DFT results

crystal & symmetry & system & functional & result \\
\hline
Lu$_{3}$CoO$_{6}$ & Cmc2$_{1}$ & - & PBE+U & lattice constant a 8.677 Å; lattice constant b 10.85 Å; lattice constant c 5.322 Å \\
Sn$_{2}$Ge$_{2}$SSe$_{3}$ & Pm & P = 1 GPa & rev-vdW-DF2 & longest distance from Se to its first shell of neighbours 2.811 Å; change in volume -2.943 % \\
Ta$_{4}$NiAs & P4/mcc & - & DFT (PBE) & net magnetic moment 0.02 μB per atom \\
ScB$_{2}$N$_{3}$ & P$\bar{6}$m2 & - & rev-vdW-DF2 & formation energy 0.18 eV per atom \\